{"formula": "AlOBr", "sg": "Pca21", "xc": "r²SCAN+D4", "magnetic moment [Bohr magnetons per atom]": 0.00}
{"formula": "tetragonal N2SnSr", "sg": "I-42d, no. 122", "xc": "r²SCAN+rVV10", "density [g cm⁻³]": 5.81, "energy relative to the most stable decomposition products [meV atom⁻¹]": -48, "cohesive energy E_c [eV atom⁻¹]": 4.32}